Calculated properties

## EtSH adsorbed on fluorinated wurtzite ZnO(10-10), with 11.9 F per nm², 0.75 intact molecules per nm²
r2SCAN+rVV10 results
remark: the surface is metastable, as it has a lower form; a bond of the surface opens
shortest bond from adsorbate S to surface Zn: 2.33 Å
largest change in S-C bond length on adsorption: 0.019 Å